Calculated properties

compound & symmetry & system & functional & remark & highest zone-center phonon [cm⁻¹] \\
\hline
ZrFe4Au & F-43m & -0.5% biaxial strain in the (001) plane & EAM (force field) & without LO-TO splitting & 419 \\